Computed values

Y8Ge3PS4 (space group R-3m); DFT (LDA); density of states within about 0.4 eV of the Fermi level 0.231 states/eV per atom
KNa2PO3S (space group Cm), substitutional selenium impurity at the sulfur site (Se_S), substitution level 1/4; WC (remark: doubtful: it includes the strain energy of another functional's geometry); substitution energy 0.41 eV
Cd3HgSe2Te2 (space group Cm), S substituting for Te (next to 2 Cd and 2 Hg), 1 in 8; DFT-r2SCAN; lattice constant a 16.49 Å; lattice constant b 4.462 Å; lattice constant c 7.720 Å; mean distance from the doped site to its 4 nearest neighbours 2.601 Å; change in volume per atom -1.977 %
Pt2Ni3Al5 (110) (space group P4/mmm), 6.3 Å thick film; DFT-PBEsol; surface energy 1.53 J/m2
8H-ZnS (space group P63mc), Bi substituting for S (site 1 of 4), 1 in 32; r2SCAN+rVV10; substitution energy 4.08 eV
PoSe3 (001) (space group Im-3m), 8.8 Å thick film; DFT-HSE06 (remark: doubtful: it includes the strain energy of another functional's geometry); surface energy 0.11 J/m2
NiBiSe, (001) surface slab, thickness of about 9 Å, with substitution of the outermost Bi by As; DFT (LDA); work function 4.83 eV
ScTiSnN (space group P-3m1), neutral tin-on-titanium antisite (Sn_Ti), pure-element reservoirs, 32-atom supercell; BEEF-vdW (remark: doubtful: it includes the strain energy of another functional's geometry); formation energy 4.81 eV
Y5Zn (110) (space group P4/mmm), 10.0 Å thick film; PET-OMAD-S (machine-learned potential); surface energy 0.87 J/m2
Pd6Ge2S (space group P31m); DFT-HSE06; density of states within about 0.4 eV of the Fermi level 0.313 states/eV per atom
SrSnZnSb2 (space group Cmc21); DFT-PBEsol (remark: doubtful: it relaxed to a cell whose proportions differ from the given one's by over 8%); volume 28.2 Å³/atom
Si6CGe5 (space group Pm), neutral Ge vacancy (site 5 of 5), 24-atom cell; DFT-HSE06; density of states within about 0.4 eV of the Fermi level 0.129 states/eV per atom
Au3Cu7 (space group C2/m); DFT-r2SCAN; computed band gap 0.00 eV
GaSBr (space group Pmn21), sheet, 3 layers; SCAN; ionization energy 6.90 eV
K2TiAs2 (space group Ibam), substitutional indium impurity at the titanium site (In_Ti), substitution level 1/6; DFT-HSE06; computed widest gap near the Fermi level 1.039 eV; computed gap between filled and empty levels 0.000 eV
Nb2WGe6 (space group C222); DFT-r2SCAN; bulk modulus 165 GPa